r2SCAN predicts that tetragonal Al2TeSe2 (I4_1md) (remark: signs depend on the cell's orientation) has a second-order non-linear optical coefficient d33 of 4.41 pm/V and a second-order non-linear optical coefficient d31 of -0.90 pm/V.